First-principles data

formula  space group  system  method  E_vac − E_CBM [eV]
In2GaAsSb2(010) slab  Imm2  20.2 Å thick layer  HSE06 hybrid DFT  4.52